First-principles data

Y6Al3O2 [I4/mmm], on the lattice of Y6In3O2 / DFT-LDA / near-Fermi-level density of states (DOS, window half-width ≈ 0.4 eV) 0.664 states/eV per atom
SnVW2S8 [Imm2, orthorhombic], -2.25% biaxial strain in the (010) plane, other dimensions held / BEEF-vdW / near-Fermi-level density of states (DOS, window half-width ≈ 0.4 eV) 0.243 states/eV per atom / DOS spin polarization near EF 31.75 % / largest atomic spin magnetic moment 1.164 Bohr magnetons
Cr2CuS4 [I4_1/amd, tetragonal], +1% biaxial strain in the (001) plane / optB88-vdW / near-Fermi-level density of states (DOS, window half-width ≈ 0.4 eV) 0.416 states/eV per atom / DOS spin polarization near EF 79.62 % / largest atomic spin magnetic moment 2.749 Bohr magnetons
Ni4YB [P6/mmm, hexagonal], +1% biaxial strain in the (0001) plane, other dimensions held / r2SCAN meta-GGA / near-Fermi-level density of states (DOS, window half-width ≈ 0.4 eV) 0.578 states/eV per atom / energy relative to the unstrained structure 2.834 meV per atom / mean in-plane stress (negative in compression) 3.760 GPa